Simulation summary

## TiWSi2O8 (Imm2), 1 + 1 superlattice
rSCAN results
density of states within about 0.4 eV of the Fermi energy: 0.297 states/eV per atom
spin polarization near EF: 29.99 %
maximum spin magnetic moment on a single atom: 0.290 μB